1. vitreous Hf$_{2}$Si$_{2}$O$_{5}$N$_{2}$, one H2O molecule: PBE0-D3(BJ) on r²SCAN+rVV10 geometries (remark: not checked against measurements; a learned potential made the glass; for the intact gas, which may also react with the glass) solution energy at the most stable site (relative to the free gas, negative if bound, median of 5 cells) -1.17 eV
2. amorphous MgSiO3, one H2O molecule: PBE0-D3(BJ) on r²SCAN+rVV10 geometries (remark: not checked against measurements; a learned potential made the glass; for the intact gas, which may also react with the glass) solution energy at the most stable site (relative to the free gas, negative if bound, median of 5 cells) -1.36 eV
3. vitreous Ga$_{2}$O$_{3}$, one triplet O2 molecule: PBE0-D3(BJ) on r²SCAN+rVV10 geometries (remark: not checked against measurements; a learned potential made the glass; the search can miss sites where the gas takes an electron or reacts) solution energy at the most stable site (relative to the free gas, negative if bound, median of 5 cells) 0.83 eV